MnOF (Pnma), sheet, 1 layer / r2SCAN+rVV10 / DOS within ~0.2 eV of EF 0.172 states/eV per atom / spin polarization around the Fermi energy 100 % / largest single-site spin moment (m_max) 3.791 μB
Co3Al4 (C2/m), (001) face, 4.5 Å thick film / GGA-PBE / DOS within ~0.2 eV of EF 1.040 states/eV per atom
Ag3Sb (Pmmn), (100) face, 7.2 Å thick film / GGA-PBE / DOS within ~0.2 eV of EF 0.351 states/eV per atom
ordered Si1.5Sn0.5C (P3m1) / GGA-PBE / DOS within ~0.2 eV of EF 0.081 states/eV per atom / isotropic shear modulus μ (Hill approximation) 63.04 GPa / VRH-averaged elastic modulus E 157.1 GPa / c11 184.8 GPa / c12 37.18 GPa / c13 56.63 GPa
rock-salt YSb (Fm-3m), (001) surface, 15.3 Å film / GGA-PBE / DOS within ~0.2 eV of EF 0.144 states/eV per atom
L10 NiPd (P4/mmm), (110) face, 9.4 Å thick film / r²SCAN / DOS within ~0.2 eV of EF 1.178 states/eV per atom / spin polarization around the Fermi energy -74.94 % / largest single-site spin moment (m_max) 1.071 μB
SrAlGe, (11-20) film, about 11 Å thick (on the ordered crystal's own axes), with Cu for the outermost Al / r²SCAN / DOS within ~0.2 eV of EF 0.259 states/eV per atom
Ba2TiNbS6 (P-3m1), (10-10) surface, 17.5 Å film / WC / DOS within ~0.2 eV of EF 0.109 states/eV per atom
WP2 (C2/m) / r²SCAN / DOS within ~0.2 eV of EF 0.269 states/eV per atom
FeCoB (Fmmm), (110) face, 3.6 Å thick film / GGA-PBE / DOS within ~0.2 eV of EF 0.803 states/eV per atom / spin polarization around the Fermi energy -46.22 % / largest single-site spin moment (m_max) 2.566 μB
L11 PtCu / GGA-PBE / DOS within ~0.2 eV of EF 0.441 states/eV per atom / average vF 7.197 10⁵ m/s
ordered In0.5Ga0.5Te (R-3m) / BLYP / DOS within ~0.2 eV of EF 0.430 states/eV per atom / average vF 8.955 10⁵ m/s
CoAg (P-6m2), (11-20) face, 6.7 Å thick film / GGA-PBEsol / DOS within ~0.2 eV of EF 1.137 states/eV per atom / spin polarization around the Fermi energy -76.80 % / largest single-site spin moment (m_max) 1.776 μB
NiCu2Al3, (10-10)-oriented film, t_film ≈ 7 Å, surface ∥ parent {211}_cubic, outermost Al → Sn / GGA-PBEsol / DOS within ~0.2 eV of EF 0.305 states/eV per atom
rock-salt NbC (Fm-3m), (001) surface, 13.3 Å film / GGA-PBEsol / DOS within ~0.2 eV of EF 0.333 states/eV per atom
NiFe (R-3m), (11-20) face, 5.0 Å thick film / r²SCAN / DOS within ~0.2 eV of EF 0.952 states/eV per atom / spin polarization around the Fermi energy -68.46 % / largest single-site spin moment (m_max) 3.194 μB